Calculated properties

Q: What does r²SCAN shifted to the HSE06 gap give for SnCdCaF6 in P312, no. 149?
A: The long-wavelength limit of the optical refractive index n∞ is 1.64, the clamped-ion dielectric permittivity ε(∞) is 2.70, the index of refraction at 589 nm is 1.68, the Δn (long-wavelength limit) is 0.018, the Δn(589 nm) is 0.014 and the constringence is 26.

Task: estimate the r²SCAN+rVV10 shifted to the HSE06 gap result for CuBa2Br6 in P21/c, no. 14.
Answer: long-wavelength limit of the optical refractive index n∞ 1.95, clamped-ion dielectric permittivity ε(∞) 3.81, index of refraction at 589 nm 2.13, Δn (long-wavelength limit) 0.120, Δn(589 nm) 0.276 and lowest photon energy with direct absorption coefficient α_dir ≥ 1 μm⁻¹ 2.27 eV

Task: estimate the r²SCAN shifted to the HSE06 gap result for Al5Sc3O12 in Ia-3d, no. 230.
Answer: long-wavelength limit of the optical refractive index n∞ 1.85, clamped-ion dielectric permittivity ε(∞) 3.41, index of refraction at 589 nm 1.87, constringence 50, lowest photon energy with direct absorption coefficient α_dir ≥ 1 μm⁻¹ 6.19 eV and calculated absorption onset energy minus bandgap 0.34 eV

Task: estimate the r²SCAN+rVV10 shifted to the HSE06 gap result for PtFr2Cl6 in Fm-3m, no. 225.
Answer: long-wavelength limit of the optical refractive index n∞ 1.88, clamped-ion dielectric permittivity ε(∞) 3.55, index of refraction at 589 nm 1.94, constringence 20, lowest photon energy with direct absorption coefficient α_dir ≥ 1 μm⁻¹ 3.76 eV and calculated absorption onset energy minus bandgap 0.38 eV

Task: estimate the r²SCAN+rVV10 shifted to the HSE06 gap result for Ga2MgTe4 in I-42m, no. 121.
Answer: long-wavelength limit of the optical refractive index n∞ 2.82, clamped-ion dielectric permittivity ε(∞) 7.97, index of refraction at 589 nm 3.21, Δn (long-wavelength limit) 0.008, Δn(589 nm) 0.021 and lowest photon energy with direct absorption coefficient α_dir ≥ 1 μm⁻¹ 1.50 eV

Task: estimate the r²SCAN shifted to the HSE06 gap result for AlAuS2 in P2/c, no. 13.
Answer: long-wavelength limit of the optical refractive index n∞ 2.76, clamped-ion dielectric permittivity ε(∞) 7.63, index of refraction at 589 nm 3.08, Δn (long-wavelength limit) 0.371, Δn(589 nm) 0.676 and lowest photon energy with direct absorption coefficient α_dir ≥ 1 μm⁻¹ 2.17 eV

Task: estimate the r²SCAN+rVV10 shifted to the HSE06 gap result for PtPS in Pbcn, no. 60.
Answer: long-wavelength limit of the optical refractive index n∞ 3.13, clamped-ion dielectric permittivity ε(∞) 9.79, index of refraction at 589 nm 3.46, Δn (long-wavelength limit) 0.465, Δn(589 nm) 0.479 and lowest photon energy with direct absorption coefficient α_dir ≥ 1 μm⁻¹ 2.67 eV

Q: What does r²SCAN+rVV10 shifted to the HSE06 gap give for Sr3GeS4 in Pmmm, no. 47?
A: The long-wavelength limit of the optical refractive index n∞ is 2.54, the clamped-ion dielectric permittivity ε(∞) is 6.43, the index of refraction at 589 nm is 2.95, the Δn (long-wavelength limit) is 0.298, the Δn(589 nm) is 0.946 and the lowest photon energy with direct absorption coefficient α_dir ≥ 1 μm⁻¹ is 2.35 eV.

Task: estimate the r²SCAN shifted to the HSE06 gap with spin–orbit coupling result for Yb2LiCl5 in C2/c, no. 15.
Answer: long-wavelength limit of the optical refractive index n∞ 1.84, clamped-ion dielectric permittivity ε(∞) 3.39, index of refraction at 589 nm 1.89, Δn (long-wavelength limit) 0.022, Δn(589 nm) 0.026 and constringence 23

Q: What does r²SCAN+rVV10 shifted to the HSE06 gap give for RhCuF5 in C2/c, no. 15?
A: The long-wavelength limit of the optical refractive index n∞ is 1.72, the clamped-ion dielectric permittivity ε(∞) is 2.95, the index of refraction at 589 nm is 1.75, the Δn (long-wavelength limit) is 0.203, the Δn(589 nm) is 0.234 and the constringence is 24.

Q: What does r²SCAN+U shifted to the HSE06 gap give for knebelite (FeMnSiO4)?
A: The long-wavelength limit of the optical refractive index n∞ is 1.82, the clamped-ion dielectric permittivity ε(∞) is 3.31, the index of refraction at 589 nm is 1.85, the Δn (long-wavelength limit) is 0.032, the Δn(589 nm) is 0.033 and the constringence is 38.
Experimentally, it has a refractive index of 1.8 (olivine, at 589 nm, least principal value).

Task: estimate the r²SCAN+U shifted to the HSE06 gap result for TaUBaO6 in P-31c, no. 163.
Answer: long-wavelength limit of the optical refractive index n∞ 1.93, clamped-ion dielectric permittivity ε(∞) 3.74, index of refraction at 589 nm 1.97, Δn (long-wavelength limit) 0.147, Δn(589 nm) 0.162 and constringence 33

Task: estimate the r²SCAN+rVV10 shifted to the HSE06 gap result for Sr3Ba2As4 in P21/c, no. 14.
Answer: long-wavelength limit of the optical refractive index n∞ 2.89, clamped-ion dielectric permittivity ε(∞) 8.37, index of refraction at 589 nm 3.30, Δn (long-wavelength limit) 0.092, Δn(589 nm) 0.242 and lowest photon energy with direct absorption coefficient α_dir ≥ 1 μm⁻¹ 1.45 eV

Task: estimate the r²SCAN+rVV10 shifted to the HSE06 gap result for C7H13O8N in P1, no. 1.
Answer: long-wavelength limit of the optical refractive index n∞ 1.56, clamped-ion dielectric permittivity ε(∞) 2.45, index of refraction at 589 nm 1.58, Δn (long-wavelength limit) 0.051, Δn(589 nm) 0.053 and constringence 66

Task: estimate the r²SCAN+rVV10 shifted to the HSE06 gap result for RuNa2Br6 in P21/c, no. 14.
Answer: long-wavelength limit of the optical refractive index n∞ 2.31, clamped-ion dielectric permittivity ε(∞) 5.33, index of refraction at 589 nm 2.42, Δn (long-wavelength limit) 0.057, Δn(589 nm) 0.732 and lowest photon energy with direct absorption coefficient α_dir ≥ 1 μm⁻¹ 1.69 eV

Task: estimate the r²SCAN shifted to the HSE06 gap result for SnMgTeO6 in P-31c, no. 163.
Answer: long-wavelength limit of the optical refractive index n∞ 1.85, clamped-ion dielectric permittivity ε(∞) 3.43, index of refraction at 589 nm 1.88, Δn (long-wavelength limit) 0.075, Δn(589 nm) 0.075 and constringence 43